First-principles data

## HfSnSe2Te2 (space group C2/m), +2% biaxial strain in the (100) plane, other dimensions held
HSE06+D3(BJ) results
computed band gap: 0.00 eV

## Hf2SiGeO8 (space group I-4m2)
r2SCAN meta-GGA results
shear modulus (Hill average): 106.6 GPa
Young's modulus (Hill average): 277.6 GPa
highest zone-centre vibration of the computed cell: 993.1 cm⁻¹
energy of mixing from HfSiO4 and HfGeO4 in the I41/amd structure: 6.810 meV/atom
Poisson's ratio (Hill average): 0.302
longitudinal speed of sound in a polycrystal: 7.180 km/s

## Cd2Mg2Se2TeS (space group P1)
SevenNet-0+D3(BJ) (machine-learned potential) results
volume: 27.6 Å³/atom

## In3AgSb2Te2 (space group P-4m2), +2% equibiaxial strain in (001)
HSE06 hybrid DFT results
computed band gap: 0.30 eV

## Al2LuSi2 (space group P-3m1), +1.6% equibiaxial strain in (0001)
PBEsol+D3 results
density of states within about 0.2 eV of the Fermi level: 0.273 states/eV per atom
energy relative to the unstrained cell: 4.245 meV/atom
mean in-plane stress, positive in tension: 2.414 GPa

## NaCsBr2 (space group R-3m), P = 3 GPa
SG4 results
lowest optical phonon at the zone centre (negative if imaginary): 75.69 cm⁻¹
mean electronic relative permittivity: 3.092
long-wavelength refractive index (mean over directions): 1.758
birefringence (extraordinary less ordinary index): 0.048

## HfMo3S7Te (space group P3m1)
r²SCAN+D3(BJ) results
computed band gap: 0.00 eV

## ZrCdAg2S4 (space group I-42m)
vdW-DF-C09 results
volume: 23.8 Å³/atom

## Ag3ScAs2O8 (space group C2/m), +3% strain along [010], no Poisson relaxation
r2SCAN meta-GGA results
remark: doubtful: two programs disagree under PBEsol
computed band gap: 1.48 eV

## TiTaRe2 (space group Pmmm)
SevenNet-l3i5 (machine-learned potential) results
formation energy: -0.24 eV/atom

## Fe3Cd2Si (space group R-3m), +2.4% equibiaxial strain in (0001)
PBEsol+DMFT results
largest lasting moment of a d shell in the paramagnet: 1.987 μB
largest instantaneous moment of a d shell: 2.380 μB
mass enhancement of the quasiparticles: 5.334

## ThNa2Br6 (space group P-31m)
r²SCAN+D3(BJ) results
density: 4.238 g/cm³
mean distance to the nearest neighbour: 2.874 Å
lattice constant a: 7.334 Å
lattice constant c: 6.371 Å
mean distance from the Na site to its 6 nearest neighbours: 2.953 Å

## Ta6CSb (space group R-3)
DFT (PBEsol) results
elastic constant C33: 311.2 GPa
elastic constant C44: 16.40 GPa
Poisson's ratio (Hill average): 0.445
longitudinal speed of sound in a polycrystal: 3.967 km/s
transverse speed of sound in a polycrystal: 1.245 km/s
elastic Debye temperature: 165.3 K

## NbMoSi4 (space group C2/m), at 3 GPa
r2SCAN meta-GGA results
density of states within about 0.2 eV of the Fermi level: 0.262 states/eV per atom

## Ni2YGeAs (space group I4mm), in the YNi2GeP lattice
HSE06 hybrid DFT results
computed band gap: 0.00 eV

## BiPd4Zr3As3 (space group I222)
r2SCAN meta-GGA results
volume: 21.4 Å³/atom

## NbTi5CN5 (space group P3m1)
vdW-DF2 results
volume: 10.5 Å³/atom

## CuRuLa2C (space group P4/mmm)
r2SCAN meta-GGA results
density: 6.948 g/cm³
mean distance to the nearest neighbour: 2.490 Å
lattice constant a: 5.293 Å
lattice constant c: 3.877 Å
mean distance from the Ru site to its 2 nearest neighbours: 1.938 Å

## ZrTiY (space group P3m1), in the YScZr lattice
DFT (PBEsol) results
lowest optical phonon at the zone centre (negative if imaginary): 50.86 cm⁻¹

## HgP2 (space group Pna21)
r2SCAN meta-GGA results
hole mass (harmonic mean over directions): 0.431 m_e
shear modulus (Hill average): 33.11 GPa
Young's modulus (Hill average): 84.45 GPa
Poisson's ratio (Hill average): 0.275
longitudinal speed of sound in a polycrystal: 4.117 km/s

## GaPd5Zr (space group P4/mmm)
r²SCAN+SOC results
density of states within about 0.2 eV of the Fermi level: 0.162 states/eV per atom

## Sn8IrZn3 (space group Pm-3m)
DFT (PBEsol) results
formation energy: -0.02 eV/atom

## Ta2Se5 (space group C2/m)
rSCAN results
computed band gap: 0.00 eV

## Zn8S5Te3 (space group P3m1)
DFT (PBEsol) results
remark: doubtful
lattice thermal conductivity along the c axis at 300 K: 5.117 W/(m K)

## LuSb2O4Cl (space group P4/mmm)
DFT (PBEsol) results
hole mass (harmonic mean over directions): 0.752 m_e
shear modulus (Hill average): 48.85 GPa
Young's modulus (Hill average): 123.7 GPa
elastic constant C11: 197.8 GPa
elastic constant C12: 113.6 GPa

## aluminum monotelluride (AlTe) (space group P63/mmc)
HSE06+D3(BJ) results
density of states within about 0.2 eV of the Fermi level: 0.317 states/eV per atom
mean Fermi velocity: 7.615 10⁵ m/s

## ZrSiP2 (space group Pm)
PET-OMAD-S (machine-learned potential) results
formation energy: -0.85 eV/atom

## NiAuIrTa (space group I-4m2)
DFT (PBEsol) results
computed band gap: 0.00 eV

## RbCsHCl (space group R3m)
DFT (PBEsol) results
lowest optical phonon at the zone centre (negative if imaginary): 50.26 cm⁻¹
mean electronic relative permittivity: 2.705
long-wavelength refractive index (mean over directions): 1.645
birefringence (extraordinary less ordinary index): 0.004

## Mo3Nb (space group Fm-3m)
MACE-MPA-0 (machine-learned potential) results
volume: 16.3 Å³/atom

## Ag2CdSiSe2S2 (space group Pc)
HSE06 hybrid DFT results
formation energy: -0.53 eV/atom

## Ca5As5P3 (space group Cm)
DFT (PBEsol) results
volume: 23.5 Å³/atom